We ran r2SCAN+rVV10 on Y6TeSe5 (C2/m) and found that its C44 is 64.0 GPa, its C55 is 63.7 GPa, its C66 is 38.0 GPa, its C15 is -32.6 GPa, its C25 is 34.2 GPa and its C35 is 1.2 GPa.
When Bi8Te3 (R-3m) is calculated with r2SCAN+rVV10, the C11 is 77.3 GPa, the C12 is 23.2 GPa, the C13 is 24.9 GPa, the C33 is 36.9 GPa, the C44 is 24.7 GPa and the C14 is -14.2 GPa.